Computed values

Within r2SCAN+rVV10, a surface O atom (bonded to 3 Zn, and to Sn of the adsorbate; 0.1 Å below the adsorbate-free surface's top heavy atom) beside the adsorbed product of the step Sn(NMe2)4 → Sn(NMe2)3* + NMe2* on wurtzite (B4) ZnO with a bare (10-10) surface (surface concentration Γ = 0.75 nm⁻²) (remark: the product may have lower forms) is found to have a shortest O-Zn bond distance of 1.99 Å, a longest O–Zn bond of 2.03 Å and a d(O–Sn_ads) of 2.09 Å.